Computed values

the water-solvated [WO(C3H2O4)(OH)(H2O)2] complex (distorted octahedral, doublet, ligand bound by 2 carboxyl O; ligand, in any protonation state: malonate) was studied in ωB97M-V/SMD//B3LYP-D4 with no outer waters, where its lowest tungsten–carboxyl oxygen Wiberg bond order equals 0.50, its highest Wiberg bond index for coordination of the ligand's carboxyl oxygen to tungsten equals 0.59, its WBI(W–O_oxo) equals 1.85, its WBI of the W–O(hydroxide) bond equals 0.77, its W–Ow Wiberg bond index (min) equals 0.21 and its largest W–water Wiberg bond order equals 0.37.